With HSE06+SOC, we obtain for n-type carriers in SrAg₂GeSe₂S₂ in C2, #5 a Seebeck coefficient at 900 K and a carrier concentration of 1e+18 cm⁻³ of -519 uV/K, a Seebeck coefficient at 900 K and a carrier concentration of 1e+19 cm⁻³ of -328 uV/K, a Seebeck coefficient at 900 K and a carrier concentration of 1e+20 cm⁻³ of -171 uV/K and a Seebeck coefficient at 900 K and a carrier concentration of 1e+21 cm⁻³ of -82 uV/K.
With r²SCAN+SOC, we obtain for holes in BaLa2ZnO5 in I4/mcm a Seebeck coefficient at 900 K and a carrier concentration of 1e+18 cm⁻³ of 754 uV/K, a Seebeck coefficient at 900 K and a carrier concentration of 1e+19 cm⁻³ of 556 uV/K, a Seebeck coefficient at 900 K and a carrier concentration of 1e+20 cm⁻³ of 360 uV/K and a Seebeck coefficient at 900 K and a carrier concentration of 1e+21 cm⁻³ of 178 uV/K.
Calculations on n-type carriers in Sr₃Cu₂Sc₂O₅S₂ in I4/mmm, #139 with r²SCAN+SOC yield a Seebeck coefficient at 900 K and a carrier concentration of 1e+18 cm⁻³ of -537 uV/K, a Seebeck coefficient at 900 K and a carrier concentration of 1e+19 cm⁻³ of -341 uV/K, a Seebeck coefficient at 900 K and a carrier concentration of 1e+20 cm⁻³ of -164 uV/K and a Seebeck coefficient at 900 K and a carrier concentration of 1e+21 cm⁻³ of -89 uV/K.
With HSE06+SOC, we obtain for holes in CaBiGaB₂O₇ in Cmm2, #35 a Seebeck coefficient at 900 K and a carrier concentration of 1e+18 cm⁻³ of 796 uV/K, a Seebeck coefficient at 900 K and a carrier concentration of 1e+19 cm⁻³ of 598 uV/K, a Seebeck coefficient at 900 K and a carrier concentration of 1e+20 cm⁻³ of 400 uV/K and a Seebeck coefficient at 900 K and a carrier concentration of 1e+21 cm⁻³ of 206 uV/K.
With r²SCAN+SOC, we obtain for n-type carriers in KNaSO₄ in P3̄m1, #164 a Seebeck coefficient at 900 K and a carrier concentration of 1e+18 cm⁻³ of -556 uV/K, a Seebeck coefficient at 900 K and a carrier concentration of 1e+19 cm⁻³ of -360 uV/K and a Seebeck coefficient at 900 K and a carrier concentration of 1e+20 cm⁻³ of -174 uV/K.
Calculations on n-type carriers in ThPtSn in F4̄3m, #216 with HSE06+SOC yield a Seebeck coefficient at 900 K and a carrier concentration of 1e+18 cm⁻³ of -402 uV/K, a Seebeck coefficient at 900 K and a carrier concentration of 1e+19 cm⁻³ of -512 uV/K, a Seebeck coefficient at 900 K and a carrier concentration of 1e+20 cm⁻³ of -323 uV/K and a Seebeck coefficient at 900 K and a carrier concentration of 1e+21 cm⁻³ of -145 uV/K.
With r²SCAN+SOC, we obtain for n-type carriers in Sr₂PbO₄ in Pbam, #55 a Seebeck coefficient at 900 K and a carrier concentration of 1e+18 cm⁻³ of -525 uV/K, a Seebeck coefficient at 900 K and a carrier concentration of 1e+19 cm⁻³ of -328 uV/K and a Seebeck coefficient at 900 K and a carrier concentration of 1e+20 cm⁻³ of -150 uV/K.
Calculations on holes in Bi2ZnF8 in C2/m with r²SCAN+SOC yield a Seebeck coefficient at 900 K and a carrier concentration of 1e+18 cm⁻³ of 784 uV/K, a Seebeck coefficient at 900 K and a carrier concentration of 1e+19 cm⁻³ of 586 uV/K, a Seebeck coefficient at 900 K and a carrier concentration of 1e+20 cm⁻³ of 388 uV/K and a Seebeck coefficient at 900 K and a carrier concentration of 1e+21 cm⁻³ of 199 uV/K.
Calculations on n-type carriers in YBiS₃ in P2₁/m, #11 with r²SCAN+SOC yield a Seebeck coefficient at 900 K and a carrier concentration of 1e+18 cm⁻³ of -708 uV/K, a Seebeck coefficient at 900 K and a carrier concentration of 1e+19 cm⁻³ of -510 uV/K, a Seebeck coefficient at 900 K and a carrier concentration of 1e+20 cm⁻³ of -312 uV/K and a Seebeck coefficient at 900 K and a carrier concentration of 1e+21 cm⁻³ of -119 uV/K.
With HSE06+SOC, we obtain for holes in Sr₃WO₆ in P2₁/c, #14 (remark: The holes are so heavy that they may hop rather than move in bands, which the calculation assumes) a Seebeck coefficient at 900 K and a carrier concentration of 1e+18 cm⁻³ of 842 uV/K, a Seebeck coefficient at 900 K and a carrier concentration of 1e+19 cm⁻³ of 644 uV/K, a Seebeck coefficient at 900 K and a carrier concentration of 1e+20 cm⁻³ of 446 uV/K and a Seebeck coefficient at 900 K and a carrier concentration of 1e+21 cm⁻³ of 246 uV/K.
With HSE06+SOC, we obtain for holes in Ca₂Mg(PO₄)₂·2H₂O in P1̄, #2 a Seebeck coefficient at 900 K and a carrier concentration of 1e+18 cm⁻³ of 809 uV/K, a Seebeck coefficient at 900 K and a carrier concentration of 1e+19 cm⁻³ of 611 uV/K, a Seebeck coefficient at 900 K and a carrier concentration of 1e+20 cm⁻³ of 413 uV/K and a Seebeck coefficient at 900 K and a carrier concentration of 1e+21 cm⁻³ of 222 uV/K.
Calculations on holes in tetragonal Bi₄Ti₃O₁₂ with HSE06+SOC yield a Seebeck coefficient at 900 K and a carrier concentration of 1e+18 cm⁻³ of 629 uV/K, a Seebeck coefficient at 900 K and a carrier concentration of 1e+19 cm⁻³ of 431 uV/K, a Seebeck coefficient at 900 K and a carrier concentration of 1e+20 cm⁻³ of 234 uV/K and a Seebeck coefficient at 900 K and a carrier concentration of 1e+21 cm⁻³ of 89 uV/K.
Calculations on electrons in Mg4ZrN4 in P-1 with r²SCAN+SOC yield a Seebeck coefficient at 900 K and a carrier concentration of 1e+18 cm⁻³ of -518 uV/K, a Seebeck coefficient at 900 K and a carrier concentration of 1e+19 cm⁻³ of -322 uV/K and a Seebeck coefficient at 900 K and a carrier concentration of 1e+20 cm⁻³ of -144 uV/K.
Calculations on holes in trigonal Te with r²SCAN+SOC (remark: The undoped crystal's own electrons and holes change the coefficient by 10 μV/K or more up to 10¹⁸ per cm³ at 300 K, up to 10¹⁹ at 600 K and up to 10²⁰ at 900 K, and the second set's often at heavier doping and lower temperature too. Those values hang on the gap, and on giving electrons and holes the same relaxation time. r2SCAN usually makes a gap too narrow. HSE06 gives these bands a gap of 0.37 eV) yield a Seebeck coefficient at 900 K and a carrier concentration of 1e+18 cm⁻³ of 73 uV/K, a Seebeck coefficient at 900 K and a carrier concentration of 1e+19 cm⁻³ of 168 uV/K, a Seebeck coefficient at 900 K and a carrier concentration of 1e+20 cm⁻³ of 256 uV/K and a Seebeck coefficient at 900 K and a carrier concentration of 1e+21 cm⁻³ of 113 uV/K.
Calculations on n-type carriers in AlTaO₄ in C2/m, #12 with r²SCAN+SOC yield a Seebeck coefficient at 900 K and a carrier concentration of 1e+18 cm⁻³ of -746 uV/K, a Seebeck coefficient at 900 K and a carrier concentration of 1e+19 cm⁻³ of -547 uV/K, a Seebeck coefficient at 900 K and a carrier concentration of 1e+20 cm⁻³ of -350 uV/K and a Seebeck coefficient at 900 K and a carrier concentration of 1e+21 cm⁻³ of -159 uV/K.
With r²SCAN+SOC, we obtain for electrons in Sc3AlO6 in R-3 a Seebeck coefficient at 900 K and a carrier concentration of 1e+18 cm⁻³ of -839 uV/K, a Seebeck coefficient at 900 K and a carrier concentration of 1e+19 cm⁻³ of -640 uV/K, a Seebeck coefficient at 900 K and a carrier concentration of 1e+20 cm⁻³ of -442 uV/K and a Seebeck coefficient at 900 K and a carrier concentration of 1e+21 cm⁻³ of -249 uV/K.
Calculations on n-type carriers in Mg₂ZnTe₃ in Cc, #9 with HSE06+SOC yield a Seebeck coefficient at 900 K and a carrier concentration of 1e+18 cm⁻³ of -436 uV/K, a Seebeck coefficient at 900 K and a carrier concentration of 1e+19 cm⁻³ of -251 uV/K and a Seebeck coefficient at 900 K and a carrier concentration of 1e+20 cm⁻³ of -149 uV/K.
With HSE06+SOC, we obtain for n-type carriers in ordered AgIn₀.₅Ga₀.₅Te₂ in I4̄, #82 a Seebeck coefficient at 900 K and a carrier concentration of 1e+18 cm⁻³ of -347 uV/K, a Seebeck coefficient at 900 K and a carrier concentration of 1e+19 cm⁻³ of -172 uV/K and a Seebeck coefficient at 900 K and a carrier concentration of 1e+20 cm⁻³ of -93 uV/K.
With r²SCAN+SOC, we obtain for n-type carriers in AgCuTiTe₃ in C2/m, #12 (remark: The undoped crystal's own electrons and holes change the coefficient by 10 μV/K or more up to 10¹⁹ per cm³ at 300 K, up to 10²⁰ at 600 K and up to 10²¹ at 900 K, and the second set's often at heavier doping and lower temperature too. Those values, of which some even have their sign reversed, hang on the gap, and on giving electrons and holes the same relaxation time. r2SCAN usually makes a gap too narrow. HSE06 gives these bands a gap of 0.46 eV) a Seebeck coefficient at 900 K and a carrier concentration of 1e+18 cm⁻³ of 39 uV/K, a Seebeck coefficient at 900 K and a carrier concentration of 1e+19 cm⁻³ of 35 uV/K, a Seebeck coefficient at 900 K and a carrier concentration of 1e+20 cm⁻³ of -12 uV/K and a Seebeck coefficient at 900 K and a carrier concentration of 1e+21 cm⁻³ of -83 uV/K.
With HSE06+SOC, we obtain for holes in matlockite-type BaClF in P4/nmm, #129 a Seebeck coefficient at 900 K and a carrier concentration of 1e+18 cm⁻³ of 844 uV/K, a Seebeck coefficient at 900 K and a carrier concentration of 1e+19 cm⁻³ of 646 uV/K, a Seebeck coefficient at 900 K and a carrier concentration of 1e+20 cm⁻³ of 448 uV/K and a Seebeck coefficient at 900 K and a carrier concentration of 1e+21 cm⁻³ of 256 uV/K.
Calculations on holes in ScInS3 in Cmc21 with HSE06+SOC yield a Seebeck coefficient at 900 K and a carrier concentration of 1e+18 cm⁻³ of 621 uV/K, a Seebeck coefficient at 900 K and a carrier concentration of 1e+19 cm⁻³ of 424 uV/K, a Seebeck coefficient at 900 K and a carrier concentration of 1e+20 cm⁻³ of 233 uV/K and a Seebeck coefficient at 900 K and a carrier concentration of 1e+21 cm⁻³ of 98 uV/K.
Calculations on n-type carriers in CaBiCuS₃ in P2₁/m, #11 with r²SCAN+SOC (remark: The undoped crystal's own electrons and holes change the coefficient by 10 μV/K or more up to 10¹⁸ per cm³ at 600 K and up to 10¹⁹ at 900 K, and the second set's often at heavier doping and lower temperature too. Those values hang on the gap, and on giving electrons and holes the same relaxation time. r2SCAN usually makes a gap too narrow. HSE06 gives these bands a gap of 1.22 eV) yield a Seebeck coefficient at 900 K and a carrier concentration of 1e+18 cm⁻³ of -96 uV/K, a Seebeck coefficient at 900 K and a carrier concentration of 1e+19 cm⁻³ of -219 uV/K, a Seebeck coefficient at 900 K and a carrier concentration of 1e+20 cm⁻³ of -243 uV/K and a Seebeck coefficient at 900 K and a carrier concentration of 1e+21 cm⁻³ of -84 uV/K.
Calculations on n-type carriers in Pb₃Zr₂TiO₉ in Cm, #8 with HSE06+SOC yield a Seebeck coefficient at 900 K and a carrier concentration of 1e+18 cm⁻³ of -639 uV/K, a Seebeck coefficient at 900 K and a carrier concentration of 1e+19 cm⁻³ of -441 uV/K, a Seebeck coefficient at 900 K and a carrier concentration of 1e+20 cm⁻³ of -249 uV/K and a Seebeck coefficient at 900 K and a carrier concentration of 1e+21 cm⁻³ of -85 uV/K.
With r²SCAN+SOC, we obtain for holes in ZnC4O4·2H2O in C2/c (remark: The holes are so heavy that they may hop rather than move in bands, which the calculation assumes) a Seebeck coefficient at 900 K and a carrier concentration of 1e+18 cm⁻³ of 844 uV/K, a Seebeck coefficient at 900 K and a carrier concentration of 1e+19 cm⁻³ of 645 uV/K, a Seebeck coefficient at 900 K and a carrier concentration of 1e+20 cm⁻³ of 447 uV/K and a Seebeck coefficient at 900 K and a carrier concentration of 1e+21 cm⁻³ of 249 uV/K.
Calculations on electrons in HgIn4As4Se in R3m with HSE06+SOC yield a Seebeck coefficient at 900 K and a carrier concentration of 1e+18 cm⁻³ of -141 uV/K and a Seebeck coefficient at 900 K and a carrier concentration of 1e+19 cm⁻³ of -97 uV/K.
With HSE06+SOC, we obtain for n-type carriers in α-Mg₃Bi₂ in P3̄m1, #164 a Seebeck coefficient at 900 K and a carrier concentration of 1e+18 cm⁻³ of -76 uV/K, a Seebeck coefficient at 900 K and a carrier concentration of 1e+19 cm⁻³ of -77 uV/K, a Seebeck coefficient at 900 K and a carrier concentration of 1e+20 cm⁻³ of -86 uV/K and a Seebeck coefficient at 900 K and a carrier concentration of 1e+21 cm⁻³ of -76 uV/K.
Calculations on n-type carriers in Cu₄TiTe₄ in I4̄2m, #121 with HSE06+SOC yield a Seebeck coefficient at 900 K and a carrier concentration of 1e+18 cm⁻³ of -730 uV/K, a Seebeck coefficient at 900 K and a carrier concentration of 1e+19 cm⁻³ of -534 uV/K, a Seebeck coefficient at 900 K and a carrier concentration of 1e+20 cm⁻³ of -338 uV/K and a Seebeck coefficient at 900 K and a carrier concentration of 1e+21 cm⁻³ of -162 uV/K.
With r²SCAN+SOC, we obtain for holes in BaW2TeO9 in P21 (remark: The holes are so heavy that they may hop rather than move in bands, which the calculation assumes) a Seebeck coefficient at 900 K and a carrier concentration of 1e+18 cm⁻³ of 792 uV/K, a Seebeck coefficient at 900 K and a carrier concentration of 1e+19 cm⁻³ of 594 uV/K, a Seebeck coefficient at 900 K and a carrier concentration of 1e+20 cm⁻³ of 395 uV/K and a Seebeck coefficient at 900 K and a carrier concentration of 1e+21 cm⁻³ of 197 uV/K.
Calculations on n-type carriers in Ba₂SrF₆ in Immm, #71 with HSE06+SOC yield a Seebeck coefficient at 900 K and a carrier concentration of 1e+18 cm⁻³ of -551 uV/K, a Seebeck coefficient at 900 K and a carrier concentration of 1e+19 cm⁻³ of -354 uV/K and a Seebeck coefficient at 900 K and a carrier concentration of 1e+20 cm⁻³ of -171 uV/K.
With r²SCAN+SOC, we obtain for holes in LaBO3 in Pnma a Seebeck coefficient at 900 K and a carrier concentration of 1e+18 cm⁻³ of 801 uV/K, a Seebeck coefficient at 900 K and a carrier concentration of 1e+19 cm⁻³ of 603 uV/K, a Seebeck coefficient at 900 K and a carrier concentration of 1e+20 cm⁻³ of 404 uV/K and a Seebeck coefficient at 900 K and a carrier concentration of 1e+21 cm⁻³ of 206 uV/K.
Calculations on holes in Bi(SO₃)F in P2₁/m, #11 with r²SCAN+SOC yield a Seebeck coefficient at 900 K and a carrier concentration of 1e+18 cm⁻³ of 779 uV/K, a Seebeck coefficient at 900 K and a carrier concentration of 1e+19 cm⁻³ of 581 uV/K, a Seebeck coefficient at 900 K and a carrier concentration of 1e+20 cm⁻³ of 382 uV/K and a Seebeck coefficient at 900 K and a carrier concentration of 1e+21 cm⁻³ of 185 uV/K.
With r²SCAN+SOC, we obtain for n-type carriers in YCuOSe in P4/nmm, #129 a Seebeck coefficient at 900 K and a carrier concentration of 1e+18 cm⁻³ of -502 uV/K, a Seebeck coefficient at 900 K and a carrier concentration of 1e+19 cm⁻³ of -308 uV/K, a Seebeck coefficient at 900 K and a carrier concentration of 1e+20 cm⁻³ of -153 uV/K and a Seebeck coefficient at 900 K and a carrier concentration of 1e+21 cm⁻³ of -125 uV/K.